{"compound": "Cu₂AgS₂O₁₀", "space_group": "C2/m, no. 12", "system": "[010] axis strained uniaxially by -1%", "method": "r2SCAN", "reflectance at 589 nm [%]": 12.51, "refractive index at 589 nm": 1.098, "extinction coefficient at 589 nm": 0.786, "refractive index at 193 nm": 1.770, "extinction coefficient at 193 nm": 0.111}
{"compound": "WMgN₂", "space_group": "P6₃/mmc, no. 194", "system": "-1% equibiaxial strain in (0001)", "method": "MN12-L", "mean electron effective mass [electron masses]": 0.63}
{"compound": "BeHg3Te3S", "space_group": "R3m", "method": "LDA", "calculated band gap [eV]": 0.26}
{"compound": "tetragonal rutile SnO₂", "system": "-1.5% equibiaxial strain in (100)", "method": "MACE-MPA-0 (machine-learned potential)", "energy relative to the unstrained cell [meV/atom]": 4.482, "mean in-plane stress, positive in tension [GPa]": -3.827}